Calculated properties

Calculations on the zirconium nickel silicide ZrNiSi2 (space group No. 63) with DFT-PBEsol yield a density of 5.96 g/cm³, an E_hull (compound itself excluded from the hull) of 24 meV atom⁻¹ and an electronic density of states at the Fermi level N(E_F) of 0.22 per eV per atom. Calculations on the yttrium zirconium manganese germanide YZrMn4Ge4 (space group No. 123) with DFT-r2SCAN yield a volume per atom of 17 Å^3/atom. With DFT-HSE06, we obtain for dolomite-type barium titanium borate a calculated E_g of 4.2 eV. With DFT-r2SCAN, we obtain for ZrFe3 intermetallic (space group No. 115) a maximum on-site magnetic moment of 3.16 μ_B, a saturation magnetisation μ_0M_s of 1.28 T, a magnitude of the spin polarisation P at the Fermi energy of 15 % and a lowest energy among non-FM spin configurations, referenced to FM of 109 meV per magnetic atom. Calculations on HfLaSbO6 (space group No. 149) with DFT-r2SCAN yield an ε_elec from r2SCAN of 3.80. With r2SCAN with the RPA's correction, we obtain for a neutral vacancy on the nitrogen sublattice (VN) in hafnium zirconium nitride HfZr4N6 (space group No. 12) a V_N formation energy (RPA-corrected) of 3.59 eV. Calculations on the aluminum oxide Al32O (space group No. 215) (no spin) with DFT-r2SCAN yield a density of 2.83 g/cm³, an E_coh of 3.69 eV atom⁻¹ and an electronic density of states at the Fermi level N(E_F) of 0.35 per eV per atom. With DFT-r2SCAN, we obtain for the (3 1 2) surface plane of Nd5Ir2 intermetallic (space group No. 15) a γ_surf of 1.0 J m-2. Calculations on CdC4N2H14Cl4 (space group P21/c) with r2SCAN+D4 yield a formation energy from the elements of -0.5 eV atom⁻¹. With r2SCAN+rVV10, we obtain for the (211) surface of Ga4SbP3 (space group I-42m) a γ_surf of 1.0 J m-2. Calculations on the (10-12) surface of Zr3Ti2Al3 (space group P63/mcm) with DFT-r2SCAN yield a γ_surf of 1.9 J m-2. Calculations on the (0001) surface plane of scandium nitride Sc2N (space group No. 164) with r2SCAN+rVV10 yield a γ_surf of 1.5 J m-2. Calculations on AlLiGeSe4 (space group No. 82) with DFT-r2SCAN yield a net magnetization of 0.0 μB/atom. With DFT-r2SCAN, we obtain for hafnium tetrachloride (HfCl4) (space group No. 13) a density of 3.65 g/cm³, an E_hull (compound itself excluded from the hull) of -514 meV atom⁻¹ and an E_coh of 4.42 eV atom⁻¹. As measured, it has a density of 3.9 g/cm³ and a cohesive energy of 4.33 eV per atom (heats of formation). With r2SCAN+rVV10, we obtain for Hg7Cd8ReTe8S8 (space group P1) a formation energy from the elements of -0.3 eV atom⁻¹. Calculations on the (0 1 1) surface plane of copper zinc indium sulfide CuZn3InS5 (space group No. 20) with DFT-r2SCAN yield an ionization potential (IP) of 5.4 eV. Calculations on a dilute Sb impurity in ordered Hf0.25Zr0.75C (space group No. 221) with DFT-r2SCAN yield an antimony heat of solution of 4.09 eV, a ΔH_sol(Sb) at saturation of 4.57 eV and a relaxation volume of the Sb solute of 22.3 Å3. With PET-MAD, on structures that it relaxed and DFT didn't, we obtain for the (11-20) surface of YInO3 (space group P63cm) (remark: on (11−20), with the saddle 0.81 eV below the gas) an energy barrier for dissociating gaseous H2O on the surface from a machine learning force field (MLFF), with structures optimised by the same model of 0.00 eV. Calculations on Cd3ClF5 (space group No. 166) with r2SCAN+rVV10 yield a formation energy from the elements of -2.3 eV atom⁻¹. Calculations on Y15MoAu16 (space group Fm-3m) with DFT-r2SCAN yield a net magnetization of 0.1 μB/atom. Calculations on In2AgSbTe2 (space group No. 119) with DFT-HSE06 yield a calculated E_g of 0.5 eV. With the free ion's multiplets, we obtain for the cesium praseodymium oxide Cs3PrO3 (space group No. 12) an effective magnetic moment of the free f ion at room temperature of 3.6 μ_B. Calculations on BGGS (BaGa2GeS6) (space group No. 1) with DFT-r2SCAN yield a minimum site-exchange energy of two unlike atoms of 0.16 eV. Calculations on ScTaO4 (space group C2/c) with DFT-r2SCAN yield an optical dielectric constant of 4.89, a minimum optical phonon frequency at q = 0 of 106 1/cm and an ω_max(Γ) with LO–TO splitting of 828 1/cm.